- free-standing (110) slab of polar orthorhombic (Pca21) Hf0.5Zr0.5O2 with 12 cation layers, polar axis: c, ordering: alternate Hf and Zr planes, adsorbates: none: r2SCAN+rVV10 (remark: not checked against measurements) surface stress along the cell's 5.06 Å edge (positive if tensile) -2.56 N/m, surface stress perpendicular to the cell's 5.06 Å edge (positive if tensile) 0.77 N/m, magnitude of the shear surface stress along the cell's 5.06 Å edge 0.02 N/m
- free-standing (001) slab of polar orthorhombic (Pca21) ZrO2 with 6 cation layers, 27 Å² surface cell with 1 N on the positive face and 1 F on the negative, each in place of one O, polar along [001]: r2SCAN+rVV10 (remark: not checked against measurements) surface stress along the cell's 5.06 Å edge (positive if tensile) -0.31 N/m, surface stress perpendicular to the cell's 5.06 Å edge (positive if tensile) -1.15 N/m, magnitude of the shear surface stress along the cell's 5.06 Å edge 0.40 N/m